First-principles data

We ran PBEsol on BaScSe2 (R-3m) (remark: doubtful) and found that its c-axis resistivity–mean free path product is 19.95 10⁻¹⁶ Ω m².

We ran PBEsol on lithium nickel phosphide (LiNiP) (P4/nmm) (fixed RhNiP cell) and found that its c-axis resistivity–mean free path product is 10.47 10⁻¹⁶ Ω m².

When MgTi (P-6m2) is calculated with PBEsol, the c-axis resistivity–mean free path product is 182.1 10⁻¹⁶ Ω m².

We ran r2SCAN on titanium aluminum silicide (TiAl$_{2}$Si$_{2}$) (P-3m1) (remark: doubtful) and found that its c-axis resistivity–mean free path product is 85.88 10⁻¹⁶ Ω m².